First-principles data

compound	method	net Bader charge of the adsorbate [e]	work function shift on adsorption at 1 adsorbate per 1.19 nm² [eV]	wavenumber of the stiffest harmonic adsorbate mode [cm-1]
CH2C(O)CHC(CH)O adsorbed on Ir(100)	rev-vdW-DF2	-0.95	-0.66	3084